Computed values

* Cl_O in a-Ga2O3: DD-PBE0 (remark: a learned potential made the glass; not checked against measurements) SD over sites of the energy of incorporation from ½Cl2 into an existing oxygen vacancy (charge 0 before, +1 after, Fermi level at the conduction band edge) 0.53 eV, SD over sites of the energy of incorporation from ½Cl2 into an existing oxygen vacancy (charge +2 before, +1 after, Fermi level at the conduction band edge) 1.00 eV
* Cl on O's site in amorphous In-Ga-Zn oxide (In:Ga:Zn = 10:1:1): DD-PBE0 (remark: a learned potential made the glass; not checked against measurements; the sites that gave a value needn't be typical) SD over sites of the energy of incorporation from ½Cl2 into an existing oxygen vacancy (charge 0 before, +1 after, Fermi level at the conduction band edge) 0.85 eV, SD over sites of the energy of incorporation from ½Cl2 into an existing oxygen vacancy (charge +2 before, +1 after, Fermi level at the conduction band edge) 0.23 eV
* fluorine substituting for oxygen in amorphous indium zinc oxide with In:Zn = 2:1: DD-PBE0 (remark: a learned potential made the glass; not checked against measurements) SD over sites of the energy of incorporation from ½F2 into an existing oxygen vacancy (charge +2 before, +1 after, Fermi level at the conduction band edge) 0.59 eV
* F on O's site in amorphous In-Ga-Zn oxide (In:Ga:Zn = 1:1:2): HSE06 (relaxed in HSE06) (remark: a learned potential made the glass; not checked against measurements) SD over sites of the energy of incorporation from ½F2 into an existing oxygen vacancy (charge 0 before, +1 after, Fermi level at the conduction band edge) 0.38 eV, SD over sites of the energy of incorporation from ½F2 into an existing oxygen vacancy (charge +2 before, +1 after, Fermi level at the conduction band edge) 0.52 eV